Calculated properties

clean Cu(111) surface, reaction C6H13S* → C6H13* + S* at a full inhibitor layer of hexanethiol (bound by HexSH → C6H13S* + ½ H2; 6.1 per nm²), slab cell with a surface area of 1.48 nm² / RPBE//r²SCAN+rVV10 (remark: r2SCAN+rVV10 missed its lab check on layers' densities and losses; the products may lie far above their lowest places) / reaction energy (to the adsorbed products) 1.48 eV
stack of α-In2Se3-type In2S3 (fourfold side down), α-In2Se3-type In2S3 (fourfold side down) and α-In2Se3-type In2S3 (fourfold side up) (bottom to top) in AbBcA BcCaB CbAaC stacking, stacking notation starts at the bottom, capitals mark anions / HSE06 on r²SCAN+rVV10 geometries (remark: not checked against measurements) / share of the conduction band minimum on layer 2 from the bottom 3 % / share of the conduction band minimum on layer 3 from the bottom 0.00 %
CH3C(O)OOH + Si2H6 → CH3COOH + SiH2(OH)(SiH3) (in water), non-ionized species at 1 mol·L⁻¹ in pure water, solvent not modeled explicitly / LC-ωPBE-D3(BJ)/SMD//B3LYP-D4 (remark: checked against only a few measurements) / Gibbs energy of reaction at 25 °C -411.0 kJ/mol
two-atom system of uncharged Fe and I in free space, lowest state found, referenced to the free atoms / scalar-relativistic CCSD(T) (remark: not checked against measurements) / interaction energy (1.1 Å apart) 106.1 eV / interaction energy (1.3 Å apart) 45.45 eV / interaction energy (1.4 Å apart) 29.05 eV / interaction energy (1.5 Å apart) 18.30 eV / interaction energy (1.6 Å apart) 11.14 eV / interaction energy (1.8 Å apart) 3.150 eV
ZrSiO4 (space group I41/amd), Au on Si's site / DD-RSH-CAM (remark: spin-orbit coupling matters here, and is left out; less sure for a partly filled d or f shell) / transition level above valence band (-2/-3) 5.01 eV / transition level below conduction band (-2/-3) 2.97 eV
aqueous [VO(O2)2(OH)]²⁻, roughly pentagonal pyramidal, singlet, ligand bound by 4 O; ligand, in any protonation state: peroxide / B3LYP-D4/C-PCM with no outer waters / O-H bond length of the most positive H 0.968 Å / zero-point energy 72.5 kJ/mol / coordination number of V 6
amorphous InGaZnO_x (In/Ga/Zn molar ratio 2/3/1), O atom (bonded to 4 In; 2.81 Å from the defect) at an O vacancy holding two H (charge +2; as one H on metal and a hydroxyl; the missing O was bonded to 2 In, 1 Ga and 1 Zn; nearest metals Ga at 1.8 Å, In at 2.2 Å, Zn at 2.5 Å, In at 2.5 Å and In at 3.6 Å) / r²SCAN (remark: not checked against measurements; a learned potential made the glass; without the cell's charged background, about 0.2 eV higher per unit of positive charge; with the core hole its sign may differ) / initial-state O 1s binding-energy shift (relative to its element's mean in the defect-free film) -0.08 eV / initial-state O 1s binding-energy shift (relative to the same atom without the defect) 0.34 eV
two-atom system of uncharged K and Br in free space, minimum-energy electronic state among those found / scalar-relativistic r²SCAN / highest occupied orbital energy (1.8 Å apart) -3.65 eV / highest occupied orbital energy (2 Å apart) -4.52 eV / highest occupied orbital energy (2.2 Å apart) -5.04 eV / highest occupied orbital energy (2.4 Å apart) -5.25 eV